{"compound": "beta-Si3N4", "system": "pair made of O in an interstitial position and O in an interstitial position, overall spin moment 1 μB when the defect charge is -1, 0 μB when it is -2", "method": "HSE06", "double acceptor level (-2/-1) above Ev [eV]": 2.49, "double acceptor level (-2/-1) below Ec [eV]": 3.28}
{"compound": "extra W atom in hydrogenated amorphous silicon carbide (SiC:H) with 42% H", "system": "averaged over the lowest-energy site in each cell", "method": "r2SCAN", "remark": "not checked against measurements; the glass is a bond-switching model; charge or spin leaves the guest in some cells; inside a band", "triple donor level (+2/+3) above Ev [eV]": -0.93}
{"compound": "sapphire (Al2O3)", "system": "pair made of the O vacancy and a C-for-O substitution, overall spin moment 0 μB when the defect charge is 0, 1 μB when it is -1", "method": "r2SCAN", "remark": "this method missed its lab check", "acceptor level (-1/0) above Ev [eV]": 4.12, "acceptor level (-1/0) below Ec [eV]": 3.03}
{"compound": "ordered Hf0.5Zr0.5O2", "space_group": "Pc", "system": "N in an interstitial position, total magnetic moment 0 μB for q = +5 and 1 μB for q = +4, metastable configuration at q = +4", "method": "HSE06", "remark": "one charge is never the lowest (negative U); an unsure charge correction; a lower structure may be missing", "transition level (+4/+5) above Ev [eV]": 0.98, "transition level (+4/+5) below Ec [eV]": 4.64}
{"compound": "Si", "system": "pair made of Pt on a lattice site and Ge on a lattice site, overall spin moment 0 μB when the defect charge is +2, 1 μB when it is +1", "method": "HSE06", "remark": "the pair isn't bound at some charges", "double donor level (+1/+2) above Ev [eV]": 0.08, "double donor level (+1/+2) below Ec [eV]": 1.06}
{"compound": "interstitially incorporated Sb in amorphous AlN", "system": "averaged over the lowest-energy site in each cell", "method": "r2SCAN+rVV10 on r2SCAN geometries", "remark": "not checked against measurements; a learned potential made the glass; charge or spin leaves the guest in some cells", "donor level (0/+1) above Ev [eV]": 2.08, "acceptor level (-1/0) above Ev [eV]": 2.12}
{"compound": "Bi3SbTe6", "space_group": "R-3m", "system": "B-for-Te substitution, ordered compound, not a random alloy, Wyckoff site 3a, 6 × Bi at d_avg = 3.26 Å", "method": "DD-RSH-CAM", "remark": "spin-orbit coupling matters here, and is left out; a charge may not be stable; this method missed its lab check", "transition level (-3/+1) above Ev [eV]": 0.26, "transition level (-3/+1) below Ec [eV]": 0.30}
{"compound": "ordered Ga0.125Al0.875N", "space_group": "Cm", "system": "Na-for-Ga substitution, ordered phase of the alloy", "method": "DD-RSH-CAM", "donor level (0/+1) above Ev [eV]": 1.51, "donor level (0/+1) below Ec [eV]": 4.48, "acceptor level (-1/0) above Ev [eV]": 2.01, "acceptor level (-1/0) below Ec [eV]": 3.98}
{"compound": "rutile TiO2", "space_group": "P4_2/mnm", "system": "H in an interstitial position, overall spin moment 0 μB when the defect charge is +1, 1 μB when it is 0", "method": "DD-r2SCAN", "remark": "depends on the cell's size", "donor level (0/+1) above Ev [eV]": 3.21, "donor level (0/+1) below Ec [eV]": 0.27}
{"compound": "a-SiO2 with one OH per six Si and one extra Ge atom", "system": "averaged over the lowest-energy site in each cell", "method": "PBEsol on r2SCAN geometries", "remark": "not checked against measurements; the glass is a bond-switching model", "transition level (0/+2) above Ev [eV]": 2.10}
{"compound": "CH3 at an tellurium site in freestanding monolayer 2H-MoTe2", "method": "r2SCAN+rVV10", "remark": "the same atoms are lower as another defect; such values missed their lab check", "double acceptor level (-2/-1) above Ev [eV]": 1.77, "double acceptor level (-2/-1) below Ec [eV]": -0.60, "vacuum-aligned ε(-1/-2) [eV]": -3.30}
{"compound": "wurtzite BeO", "system": "Pd in an interstitial position", "method": "HSE06", "remark": "a lower state may be missing; less sure for a partly filled d or f shell; the host's gap may be too narrow; this method missed its lab check", "transition level (+3/+4) above Ev [eV]": 0.87, "transition level (+3/+4) below Ec [eV]": 8.70, "triple donor level (+2/+3) above Ev [eV]": 1.49, "triple donor level (+2/+3) below Ec [eV]": 8.07, "double donor level (+1/+2) above Ev [eV]": 2.53, "double donor level (+1/+2) below Ec [eV]": 7.03}
{"compound": "GaN", "system": "pair made of a Mn-for-Ga substitution and a F-for-N substitution, overall spin moment 4 μB when the defect charge is +2, 5 μB when it is +1", "method": "DD-r2SCAN", "double donor level (+1/+2) above Ev [eV]": 0.86, "double donor level (+1/+2) below Ec [eV]": 2.83}
{"compound": "Si2CN4", "space_group": "Aea2", "system": "Ir-for-Si substitution", "method": "DD-RSH-CAM", "remark": "spin-orbit coupling matters here, and is left out; less sure for a partly filled d or f shell", "donor level (0/+1) above Ev [eV]": 2.02, "donor level (0/+1) below Ec [eV]": 5.44, "acceptor level (-1/0) above Ev [eV]": 3.35, "acceptor level (-1/0) below Ec [eV]": 4.10, "double acceptor level (-2/-1) above Ev [eV]": 5.05, "double acceptor level (-2/-1) below Ec [eV]": 2.41}
{"compound": "BiSbTe3", "space_group": "P2/m", "system": "Ca-for-Sb substitution, ordered phase of the alloy", "method": "DD-RSH-CAM + a hydrogenic model with r2SCAN's band mass", "remark": "an unsure finite-size correction; spin-orbit coupling matters here, and is left out; this method missed its lab check", "acceptor level (-1/0) above Ev [eV]": 0.00, "acceptor level (-1/0) below Ec [eV]": 0.47}
{"compound": "InAlP2", "space_group": "P-4m2", "system": "Mo on In's site", "method": "r2SCAN with HSE06 band edges", "remark": "less sure for a partly filled d or f shell", "donor level (0/+1) above Ev [eV]": 1.24, "donor level (0/+1) below Ec [eV]": 1.02, "acceptor level (-1/0) above Ev [eV]": 1.86, "acceptor level (-1/0) below Ec [eV]": 0.40}